In the lab, CeO (Fm-3m) shows a density of 7.9 g/cm³. r2SCAN+rVV10 predicts that CeO in Fm-3m has a volumetric mass density of 8.36 g/cc, a decomposition energy (negative if stable) of -60 meV/atom, an atomisation energy per atom of 6.73 eV atom⁻¹ and a DOS at the Fermi level of 0.64 per eV per atom.

r2SCAN+rVV10 predicts that RbAgZrS3 in P21/m has a volumetric mass density of 4.35 g/cc, a decomposition energy (negative if stable) of -45 meV/atom and an atomisation energy per atom of 4.59 eV atom⁻¹.

r2SCAN+rVV10 gives Sr3As4 in Fdd2 a volumetric mass density of 4.72 g/cc, a decomposition energy (negative if stable) of -12 meV/atom and an atomisation energy per atom of 3.74 eV atom⁻¹.

When YAlO3 (Pnma) is measured, the density is 5.35 g/cm³ (orthorhombic, single crystal, undoped). r2SCAN+U gives YAlO3 in Pnma a volumetric mass density of 5.35 g/cc and a decomposition energy (negative if stable) of -2 meV/atom.

r2SCAN gives Y3Ni6Zn2 in Im-3m a volumetric mass density of 7.21 g/cc, a decomposition energy (negative if stable) of -17 meV/atom, an atomisation energy per atom of 4.35 eV atom⁻¹ and a DOS at the Fermi level of 0.43 per eV per atom.

r2SCAN+rVV10 predicts that ZnIn2SnO6 in R3 has a volumetric mass density of 7.09 g/cc, a decomposition energy (negative if stable) of 33 meV/atom and an atomisation energy per atom of 4.59 eV atom⁻¹.

vdW-DF-cx gives Li4Ca3 in I4/mmm a volumetric mass density of 1.19 g/cc, a decomposition energy (negative if stable) of 10 meV/atom and a DOS at the Fermi level of 0.88 per eV per atom.

r2SCAN predicts that Y3ThN4 in Cmmm has a volumetric mass density of 7.48 g/cc, a decomposition energy (negative if stable) of 13 meV/atom, an atomisation energy per atom of 6.58 eV atom⁻¹ and a DOS at the Fermi level of 0.17 per eV per atom.

r2SCAN+rVV10 predicts that BaTh2S5 in P21/c has a volumetric mass density of 6.34 g/cc, a decomposition energy (negative if stable) of -54 meV/atom and an atomisation energy per atom of 6.21 eV atom⁻¹.

r2SCAN gives Na2Pd6B in Fm-3m a volumetric mass density of 8.52 g/cc, a decomposition energy (negative if stable) of -3 meV/atom, an atomisation energy per atom of 3.92 eV atom⁻¹ and a DOS at the Fermi level of 0.40 per eV per atom.

r2SCAN predicts that AgGa3As2Se2 in P-4m2 has a volumetric mass density of 5.43 g/cc, a decomposition energy (negative if stable) of 17 meV/atom and an atomisation energy per atom of 3.25 eV atom⁻¹.

r2SCAN predicts that Cs2VCl6 in Fm-3m has a volumetric mass density of 3.22 g/cc, a decomposition energy (negative if stable) of -61 meV/atom and an atomisation energy per atom of 3.44 eV atom⁻¹.

r2SCAN predicts that Ba3Lu4O9 in R3 has a volumetric mass density of 8.00 g/cc, a decomposition energy (negative if stable) of -8 meV/atom and an atomisation energy per atom of 6.51 eV atom⁻¹.

r2SCAN+rVV10 predicts that Nd4CS2 in Cmmm has a volumetric mass density of 6.04 g/cc, a decomposition energy (negative if stable) of 30 meV/atom and a DOS at the Fermi level of 0.38 per eV per atom.

r2SCAN+rVV10 gives Ni5SbTe2 in I4/mmm a volumetric mass density of 8.25 g/cc, a decomposition energy (negative if stable) of -9 meV/atom, an atomisation energy per atom of 4.20 eV atom⁻¹ and a DOS at the Fermi level of 0.64 per eV per atom.

PBEsol gives LuFe4P2 in P42/mnm a volumetric mass density of 9.16 g/cc, a decomposition energy (negative if stable) of -8 meV/atom and a DOS at the Fermi level of 0.90 per eV per atom.

r2SCAN predicts that BaAu3Zn2 in P6/mmm has a volumetric mass density of 11.23 g/cc, a decomposition energy (negative if stable) of 76 meV/atom, an atomisation energy per atom of 3.04 eV atom⁻¹ and a DOS at the Fermi level of 0.39 per eV per atom.

r2SCAN predicts that Sm4SnS2 in Cmcm has a volumetric mass density of 6.96 g/cc, a decomposition energy (negative if stable) of 17 meV/atom and a DOS at the Fermi level of 0.54 per eV per atom.

r2SCAN predicts that NaPt3Ga2 in P6/mmm has a volumetric mass density of 11.73 g/cc, a decomposition energy (negative if stable) of 6 meV/atom, an atomisation energy per atom of 4.61 eV atom⁻¹ and a DOS at the Fermi level of 0.34 per eV per atom.

r2SCAN predicts that ZrOTe in P4/nmm has a volumetric mass density of 6.28 g/cc, a decomposition energy (negative if stable) of 35 meV/atom and an atomisation energy per atom of 5.97 eV atom⁻¹.

r2SCAN predicts that Hf2RhAu3 in P4mm has a volumetric mass density of 16.37 g/cc, a decomposition energy (negative if stable) of -37 meV/atom, an atomisation energy per atom of 5.45 eV atom⁻¹ and a DOS at the Fermi level of 0.43 per eV per atom.

r2SCAN gives CaNd6Se8 in Fm-3m a volumetric mass density of 6.06 g/cc, a decomposition energy (negative if stable) of 2 meV/atom and a DOS at the Fermi level of 0.23 per eV per atom.

r2SCAN predicts that ErYAl2O6 in Pmc21 has a volumetric mass density of 6.69 g/cc and a decomposition energy (negative if stable) of 1 meV/atom.

r2SCAN predicts that PmS2 in P21/c has a volumetric mass density of 5.33 g/cc and a decomposition energy (negative if stable) of -31 meV/atom.

r2SCAN+rVV10 gives Y5AlTe4 in I4/m a volumetric mass density of 5.65 g/cc, a decomposition energy (negative if stable) of 13 meV/atom, an atomisation energy per atom of 4.91 eV atom⁻¹ and a DOS at the Fermi level of 0.36 per eV per atom.

r2SCAN predicts that LiCu in Fd-3m has a volumetric mass density of 4.68 g/cc, a decomposition energy (negative if stable) of 42 meV/atom, an atomisation energy per atom of 2.73 eV atom⁻¹ and a DOS at the Fermi level of 0.35 per eV per atom.

r2SCAN+U predicts that CsCuO in Cmcm has a volumetric mass density of 4.53 g/cc and a decomposition energy (negative if stable) of -55 meV/atom.

r2SCAN predicts that Y4PtIn in F-43m has a volumetric mass density of 6.77 g/cc, a decomposition energy (negative if stable) of 1 meV/atom, an atomisation energy per atom of 4.85 eV atom⁻¹ and a DOS at the Fermi level of 0.88 per eV per atom.

r2SCAN gives Pb3(BO3)2 in C2/m a volumetric mass density of 7.27 g/cc, a decomposition energy (negative if stable) of 23 meV/atom and an atomisation energy per atom of 5.33 eV atom⁻¹.

r2SCAN+rVV10 gives BaCaZnP2 in Cmc21 a volumetric mass density of 4.13 g/cc, a decomposition energy (negative if stable) of -32 meV/atom and an atomisation energy per atom of 3.82 eV atom⁻¹.

r2SCAN gives Li3Ta4O12 in P1 a volumetric mass density of 7.27 g/cc, a decomposition energy (negative if stable) of 82 meV/atom and an atomisation energy per atom of 6.54 eV atom⁻¹.

r2SCAN+rVV10 predicts that Dy2GaSn in P21/m has a volumetric mass density of 8.50 g/cc, a decomposition energy (negative if stable) of 7 meV/atom and a DOS at the Fermi level of 0.64 per eV per atom.